Calculated properties

Calculations on V_Si-Mg_Si in 4H-CSi (4H polytype, charge +1, spin 3/2, on the quasi-cubic site of Si and the quasi-cubic site of Si, about C1 symmetry, nucleus: C with 3 Si at 1.85 to 1.87 Å and 1 Mg at 2.20 Å, 3.06 Å from the atom with the most spin) with PBEsol on HSE06 geometries (remark: a state with opposed spins is lower; the ground state is unsure) yield an isotropic ¹³C hyperfine coupling constant of 12.3 MHz, a dipolar ¹³C hyperfine coupling constant T (A∥ = a_iso + 2T) of 11.8 MHz and a site spin magnetisation (Voronoi-cell integration) of 0.397 electrons.